r2SCAN+rVV10 gives one Cl2 molecule on free-standing single-layer graphene with one N-substituted nanopore (six C atoms of one ring removed, 6 edge C → N) (at the TS for diffusion through the layer) a harmonic wavenumber of the guest with the sheet held still (highest mode) of 564 cm-1, a harmonic wavenumber of the guest with the sheet held still (2nd highest mode) of 224 cm-1, a harmonic wavenumber of the guest with the sheet held still (3rd highest mode) of 208 cm-1 and an imaginary wavenumber along the path with the sheet held still of 114 cm-1.